First-principles data

crystal  case  theory  remark  log10 of the zero-point-energy-corrected forward reaction frequency in Hz (s⁻¹) at 125 °C  log10 of the zero-point-energy-corrected forward reaction frequency in Hz (s⁻¹) at 400 °C  log10 of the ZPE-corrected reverse rate constant in s⁻¹ at 125 °C  log10 of the ZPE-corrected reverse rate constant in s⁻¹ at 400 °C
O vacancy near the interface of SiO2 on Si0.5Ge0.5(001) at the in-plane lattice constant of Si  0.9 Å into the Si0.5Ge0.5 from interface 1, total charge 0, reaction: among the atoms of Si-Si + NH3, a step that breaks N-H and forms Si-H  r2SCAN + transition-state theory with a kT/h prefactor  one path at one site in one model; a more direct path may be much lower; not checked against measurements  10.1  11.5  2.9  7.2